* Ti2AgAl3 (R-3m): DFT-PBEsol bulk elastic modulus 122 GPa
* B2SiGe3P2 (C2): DFT-PBEsol bulk elastic modulus 111 GPa